DFT results

Hf₃Ta₂O₁₁ in P2₁/c by the Bethe-Salpeter equation (on r2SCAN's bands) => binding energy of the lowest singlet exciton by the Bethe-Salpeter equation 0.466 eV, height of the first bright exciton above the lowest singlet 376 meV, separation of the lowest singlet from the first that isn't dark 97 meV, height of the lowest singlet exciton above the lowest triplet 72.5 meV